Computed values

DFT-HSE06 gives LiB6O9F in Pna21 a theoretical band gap of 8.36 eV. DFT-r2SCAN gives cesium barium neptunium oxide (CsBaNpO4) in I4mm an E_f of -2.97 eV atom⁻¹. r2SCAN+rVV10 predicts that C30H34 in P-1 has an elastic stiffness C11 of 11.8 GPa, an elastic stiffness C12 of 5.0 GPa, an elastic stiffness C13 of 9.1 GPa, an elastic stiffness C22 of 16.9 GPa, an elastic stiffness C23 of 8.5 GPa and an elastic stiffness C33 of 19.1 GPa. DFT-r2SCAN gives TmNiGe in Pnma a real part of the dielectric function at 633 nm of 2.9 and an absorptive part ε2 of the complex permittivity for 633 nm light of 17. DFT-r2SCAN predicts that the La-Ag-Zn compound La3AgZn2 in P4/mmm has an elastic stiffness C11 of 70.6 GPa, an elastic stiffness C12 of 44.7 GPa, an elastic stiffness C13 of 40.2 GPa, an elastic stiffness C33 of 66.6 GPa, an elastic stiffness C44 of 30.1 GPa and an elastic stiffness C66 of 32.8 GPa. r2SCAN shifted to the HSE06 gap predicts that cadmium metavanadate (CdV2O6) in C2/m has a direct absorption edge (α = 1 μm⁻¹) of 4.26 eV, a theoretical optical absorption onset relative to Eg of 0.12 eV, a direct absorption edge (α = 10 μm⁻¹) of 4.46 eV, an α_direct at λ = 589 nm of 0.00 per μm and an ideal solar cell efficiency for a 0.5 μm thick absorber with direct absorption only of 0.0 %. r2SCAN shifted to the HSE06 gap gives lithium lutetium selenide (LiLuSe2) in R-3m a theoretical optical absorption onset relative to Eg of 1.36 eV, a direct absorption edge (α = 10 μm⁻¹) of 3.91 eV, an α_direct at λ = 589 nm of 0.00 per μm and an ideal solar cell efficiency for a 0.5 μm thick absorber with direct absorption only of 0.1 %. r2SCAN+rVV10 gives Cs2KPtO2 in Pnnm a net magnetic moment μ of 0.17 μB per atom. DFT-r2SCAN gives Pd7SnBi2As2 in I4/mmm a main component Vzz of the EFG tensor at As of -9.48 ×10²¹ V/m², an EFG asymmetry parameter η at the As site of 0.00, a magnitude of the As quadrupole coupling constant of 71.3 MHz and an As NQR frequency ν_NQR (highest line) of 35.6 MHz. r2SCAN+rVV10 predicts that radium lanthanum chloride (RaLaCl4) in C2/c has a T_vis of a 10 nm film of 83 %, an energy width ΔE of the hyperbolic window of 0.87 eV and an average interband dielectric loss factor ε″ over the 800–2500 nm band of 0.38. DFT-r2SCAN predicts that lithium vanadium sulfide (LiV4S8) in C2/m has a nearest-neighbour V–S distance of 2.29 Å and a nearest-neighbour Li–S distance of 2.54 Å. DFT-r2SCAN gives calcium nickel uranium sulfide (CaNiUS3) in Cmcm a Ni spin moment magnitude (with SOC) of 0.27 Bohr magnetons, a U spin moment magnitude (with SOC) of 1.92 Bohr magnetons and a total spin mag. moment incl. SO coupling of 1.90 μB per formula unit. DFT-r2SCAN gives the Ga-Al-Sn compound Ga4Al2Sn in P-1 an E_f of 0.14 eV atom⁻¹. r2SCAN shifted to the HSE06 gap gives barium hafnium titanium oxide (Ba3Hf2TiO9) in P-3m1 a no(589 nm) of 2.15 and a refractive index for 589 nm light polarised parallel to the c-axis of 2.14. DFT-r2SCAN gives lanthanum ruthenium copper germanide (La3Ru2Cu2Ge4) in Immm an average volume per atom of 20.5 Å3/atom. DFT-r2SCAN gives the Sc-Pd-Ga compound Sc3Pd2Ga7 in Cmmm an unscreened free-carrier plasma energy ħω_p of 4.27 eV, a minimum principal-axis bare plasma energy ħω_p,min of 2.57 eV, a ħω of the lowest plasmon of 14.38 eV, a −ε′/ε″ (633 nm) of 0.12, a total solar absorptance of an opaque surface of 39 % and a T_vis of a 10 nm film of 23 %.